With DFT (r2SCAN), we obtain for H interstitial in 3:1:2 (In:Ga:Zn) amorphous In-Ga-Zn oxide (H bound to Zn/In at 1.72/1.82 Å, q = -1, no O closer to H than the one at 2.58 Å) (remark: a learned potential made the glass; this method's wavenumbers just missed their lab check) a frequency of the highest harmonic H mode of 1667 cm^-1 and a Q$_B$(H) of -0.44 e. With DFT (r2SCAN), we obtain for a single H trapped at an O vacancy in amorphous Ga–Zn–O with an Ga:Zn cation ratio of 1:5 (q = -1, d(H–Zn) = 1.67 Å, 1.74 Å, d$_{min}$(H···O) = 2.90 Å) (remark: a learned potential made the glass; this method's wavenumbers just missed their lab check) a frequency of the highest harmonic H mode of 1390 cm^-1 and a Q$_B$(H) of -0.43 e. With DFT (r2SCAN), we obtain for H_i in a-InGaZnO$_4$ (q = -1, d(H–Zn) = 1.67 Å, 1.73 Å, d$_{min}$(H···O) = 2.47 Å) (remark: a learned potential made the glass; this method's wavenumbers just missed their lab check) a frequency of the highest harmonic H mode of 1569 cm^-1 and a Q$_B$(H) of -0.43 e. With DFT (r2SCAN), we obtain for interstitial H in amorphous Ga-Zn-O with an Ga/Zn atomic ratio of 5/1 (q = -1, d(H–Ga) = 1.54 Å, 1.81 Å, d$_{min}$(H···O) = 2.41 Å) (remark: a learned potential made the glass; this method's wavenumbers just missed their lab check) a frequency of the highest harmonic H mode of 2118 cm^-1 and a Q$_B$(H) of -0.43 e. With DFT (r2SCAN), we obtain for interstitial H in amorphous Ga-Zn-O with an Ga/Zn atomic ratio of 1/1 (defect charge -1, Ga–H bond of 1.54 Å, H to nearest O 2.24 Å) (remark: a learned potential made the glass; this method's wavenumbers just missed their lab check) a frequency of the highest harmonic H mode of 2023 cm^-1 and a Q$_B$(H) of -0.33 e. Calculations on a single H trapped at an O vacancy in amorphous Ga–Zn–O with an Ga:Zn cation ratio of 2:1 (q = -1, d(H–Ga) = 1.68 Å, 1.94 Å, d$_{min}$(H···O) = 2.46 Å) with DFT (r2SCAN) (remark: a learned potential made the glass; this method's wavenumbers just missed their lab check) yield a frequency of the highest harmonic H mode of 1378 cm^-1 and a Q$_B$(H) of -0.49 e. Calculations on interstitial H in amorphous In-Ga-Sn-Zn oxide (In:Ga:Sn:Zn = 2:1:1:2) (charge -1, with H bonded to Zn at 1.58 Å, In at 1.93 Å, In at 2.37 Å, and 2.38 Å from the nearest O) with DFT (r2SCAN) (remark: a learned potential made the glass; this method's wavenumbers just missed their lab check) yield a frequency of the highest harmonic H mode of 1915 cm^-1 and a Q$_B$(H) of -0.47 e. With DFT (r2SCAN), we obtain for single hydrogen atom at an oxygen vacancy site in amorphous In-Ga-Zn oxide, cation ratio In:Ga:Zn = 1:4:1 (defect charge -1, Ga–H bond of 1.53 Å, H to nearest O 2.72 Å) (remark: a learned potential made the glass; this method's wavenumbers just missed their lab check) a frequency of the highest harmonic H mode of 2041 cm^-1 and a Q$_B$(H) of -0.33 e. With DFT (r2SCAN), we obtain for H interstitial in 3:2:1 (In:Ga:Zn) amorphous In-Ga-Zn oxide (q = -1, d(H–In) = 1.86 Å, 1.92 Å, d$_{min}$(H···O) = 2.36 Å) (remark: a learned potential made the glass; this method's wavenumbers just missed their lab check) a frequency of the highest harmonic H mode of 1399 cm^-1 and a Q$_B$(H) of -0.43 e. With DFT (r2SCAN), we obtain for interstitial H in amorphous In-Ga-Zn oxide (In:Ga:Zn = 1:2:1) (charge -1, with H bonded to Zn at 1.64 Å, Ga at 1.86 Å, and 2.41 Å from the nearest O) (remark: a learned potential made the glass; this method's wavenumbers just missed their lab check) a frequency of the highest harmonic H mode of 1554 cm^-1 and a Q$_B$(H) of -0.47 e. With DFT (r2SCAN), we obtain for H interstitial in 4:2:3 (In:Ga:Zn) amorphous In-Ga-Zn oxide (charge state -1, H–Zn bonds 1.70 and 1.75 Å, H–In bond 2.39 Å, shortest H–O distance 2.67 Å) (remark: a learned potential made the glass; this method's wavenumbers just missed their lab check) a frequency of the highest harmonic H mode of 1402 cm^-1 and a Q$_B$(H) of -0.47 e. Calculations on a single H trapped at an O vacancy in amorphous In–Ga–O with an In:Ga cation ratio of 2:1 (q = -1, d(H–In) = 1.86 Å, 2.11 Å, d$_{min}$(H···O) = 2.47 Å) with DFT (r2SCAN) (remark: a learned potential made the glass; this method's wavenumbers just missed their lab check) yield a frequency of the highest harmonic H mode of 1347 cm^-1 and a Q$_B$(H) of -0.48 e. With DFT (r2SCAN), we obtain for interstitial H in amorphous Ga-Zn-O with an Ga/Zn atomic ratio of 1/2 (defect charge -1, Zn–H bond of 1.55 Å, H to nearest O 2.56 Å) (remark: a learned potential made the glass; this method's wavenumbers just missed their lab check) a frequency of the highest harmonic H mode of 1764 cm^-1 and a Q$_B$(H) of -0.38 e. With DFT (r2SCAN), we obtain for a single H trapped at an O vacancy in amorphous In–Zn–O with an In:Zn cation ratio of 2:1 (q = +1, d(H–In) = 1.88 Å, 2.11 Å, d$_{min}$(H···O) = 2.73 Å) (remark: a learned potential made the glass; this method's wavenumbers just missed their lab check) a frequency of the highest harmonic H mode of 1342 cm^-1 and a Q$_B$(H) of -0.47 e. Calculations on interstitial H in amorphous In-Ga-O with an In/Ga atomic ratio of 1/5 (q = -1, d(H–In) = 1.78 Å, 1.96 Å, d$_{min}$(H···O) = 2.29 Å) with DFT (r2SCAN) (remark: a learned potential made the glass; this method's wavenumbers just missed their lab check) yield a frequency of the highest harmonic H mode of 1687 cm^-1 and a Q$_B$(H) of -0.43 e. With DFT (r2SCAN), we obtain for a single H trapped at an O vacancy in amorphous In–Zn–O with an In:Zn cation ratio of 1:3 (q = -1, d(H–Zn) = 1.74 Å, 1.80 Å, d$_{min}$(H···O) = 2.66 Å) (remark: a learned potential made the glass; this method's wavenumbers just missed their lab check) a frequency of the highest harmonic H mode of 1285 cm^-1 and a Q$_B$(H) of -0.47 e. Calculations on a single H trapped at an O vacancy in amorphous In–Ga–O with an In:Ga cation ratio of 3:1 (q = -1, d(H–Ga) = 1.88 Å, d(H–In) = 1.92, 2.25 Å, nearest H···O = 2.47 Å) with DFT (r2SCAN) (remark: a learned potential made the glass; this method's wavenumbers just missed their lab check) yield a frequency of the highest harmonic H mode of 1361 cm^-1 and a Q$_B$(H) of -0.49 e. With DFT (r2SCAN), we obtain for interstitial H in amorphous In-Ga-O with an In/Ga atomic ratio of 1/1 (q = -1, d(H–In) = 1.80 Å, 2.12 Å, d$_{min}$(H···O) = 2.60 Å) (remark: a learned potential made the glass; this method's wavenumbers just missed their lab check) a frequency of the highest harmonic H mode of 1572 cm^-1 and a Q$_B$(H) of -0.43 e. Calculations on H interstitial in 2:3:1 (In:Ga:Zn) amorphous In-Ga-Zn oxide (q = -1, d(H–In) = 1.96 Å, 2.02 Å, d$_{min}$(H···O) = 2.55 Å) with DFT (r2SCAN) (remark: a learned potential made the glass; this method's wavenumbers just missed their lab check) yield a frequency of the highest harmonic H mode of 1287 cm^-1 and a Q$_B$(H) of -0.49 e. Calculations on interstitial H in amorphous In-Ga-Zn oxide (In:Ga:Zn = 1:1:4) (charge -1, with H bonded to Ga at 1.56 Å, and 2.61 Å from the nearest O) with DFT (r2SCAN) (remark: a learned potential made the glass; this method's wavenumbers just missed their lab check) yield a frequency of the highest harmonic H mode of 1910 cm^-1 and a Q$_B$(H) of -0.39 e. With DFT (r2SCAN), we obtain for single hydrogen atom at an oxygen vacancy site in amorphous In-Ga-Zn oxide, cation ratio In:Ga:Zn = 1:3:2 (q = +1, d(H–Ga) = 1.65 Å, 1.85 Å, d$_{min}$(H···O) = 2.70 Å) (remark: a learned potential made the glass; this method's wavenumbers just missed their lab check) a frequency of the highest harmonic H mode of 1572 cm^-1 and a Q$_B$(H) of -0.46 e. With DFT (r2SCAN), we obtain for H interstitial in 2:2:1 (In:Ga:Zn) amorphous In-Ga-Zn oxide (H bound to Zn/In at 1.65/2.03 Å, q = -1, no O closer to H than the one at 2.57 Å) (remark: a learned potential made the glass; this method's wavenumbers just missed their lab check) a frequency of the highest harmonic H mode of 1474 cm^-1 and a Q$_B$(H) of -0.44 e. With DFT (r2SCAN), we obtain for an O vacancy holding one H in amorphous In-Ga-Zn oxide (In:Ga:Zn = 4:1:1) (charge -1, with H bonded to Zn at 1.73 Å, Ga at 1.74 Å, and 2.52 Å from the nearest O) (remark: a learned potential made the glass; this method's wavenumbers just missed their lab check) a frequency of the highest harmonic H mode of 1492 cm^-1 and a Q$_B$(H) of -0.51 e. Calculations on H interstitial in 5:1:6 (In:Ga:Zn) amorphous In-Ga-Zn oxide (q = -1, d(H–Zn) = 1.66 Å, 1.79 Å, d$_{min}$(H···O) = 2.59 Å) with DFT (r2SCAN) (remark: a learned potential made the glass; this method's wavenumbers just missed their lab check) yield a frequency of the highest harmonic H mode of 1462 cm^-1 and a Q$_B$(H) of -0.44 e. Calculations on H interstitial in 4:1:1 (In:Ga:Sn) amorphous In-Ga-Sn oxide (net charge -1, H bridging three In atoms at 1.83, 1.96 and 2.42 Å, minimum H–O separation 2.19 Å) with DFT (r2SCAN) (remark: a learned potential made the glass; this method's wavenumbers just missed their lab check) yield a frequency of the highest harmonic H mode of 1542 cm^-1 and a Q$_B$(H) of -0.42 e. With DFT (r2SCAN), we obtain for H_i in a-Ga$_2$O$_3$ (q = -1, d(H–Ga) = 1.63 Å, 1.83 Å, d$_{min}$(H···O) = 2.41 Å) (remark: a learned potential made the glass; this method's wavenumbers just missed their lab check) a frequency of the highest harmonic H mode of 1726 cm^-1 and a Q$_B$(H) of -0.45 e. Calculations on H interstitial in 2:1:1 (In:Ga:Zn) amorphous In-Ga-Zn oxide (q = -1, d(H–Ga) = 1.69 Å, 1.71 Å, d$_{min}$(H···O) = 2.48 Å) with DFT (r2SCAN) (remark: a learned potential made the glass; this method's wavenumbers just missed their lab check) yield a frequency of the highest harmonic H mode of 1668 cm^-1 and a Q$_B$(H) of -0.47 e. With DFT (r2SCAN), we obtain for a single H trapped at an O vacancy in amorphous In–Zn–O with an In:Zn cation ratio of 1:5 (q = -1, d(H–Zn) = 1.63 Å, 1.78 Å, d$_{min}$(H···O) = 2.78 Å) (remark: a learned potential made the glass; this method's wavenumbers just missed their lab check) a frequency of the highest harmonic H mode of 1524 cm^-1 and a Q$_B$(H) of -0.41 e. Calculations on interstitial H in amorphous In-Ga-Zn oxide (In:Ga:Zn = 2:1:3) (charge -1, with H bonded to Zn at 1.67 Å, Zn at 1.69 Å, and 2.57 Å from the nearest O) with DFT (r2SCAN) (remark: a learned potential made the glass; this method's wavenumbers just missed their lab check) yield a frequency of the highest harmonic H mode of 1506 cm^-1 and a Q$_B$(H) of -0.45 e. With DFT (r2SCAN), we obtain for H interstitial in 1:1:2 (In:Ga:Zn) amorphous In-Ga-Zn oxide (H bound to Zn/In at 1.71/1.91 Å, q = -1, no O closer to H than the one at 2.65 Å) (remark: a learned potential made the glass; this method's wavenumbers just missed their lab check) a frequency of the highest harmonic H mode of 1597 cm^-1 and a Q$_B$(H) of -0.46 e. With DFT (r2SCAN), we obtain for interstitial H in amorphous In-Ga-Zn oxide (In:Ga:Zn = 1:3:6) (charge -1, with H bonded to Zn at 1.71 Å, In at 1.84 Å, and 2.43 Å from the nearest O) (remark: a learned potential made the glass; this method's wavenumbers just missed their lab check) a frequency of the highest harmonic H mode of 1643 cm^-1 and a Q$_B$(H) of -0.43 e.